DFT results

| compound | space group | case | method | density of states N(E) averaged over approximately EF ± 0.4 eV [states/eV per atom] |
|---|---|---|---|---|
| MgNZr3 | Pmmm, no. 47 | Zr_{Mg}×, 30-atom cell | r2SCAN+D3(BJ)-ATM | 0.661 |
| P2Pd4Y | C2/m, no. 12 | - | GGA-PBEsol | 0.405 |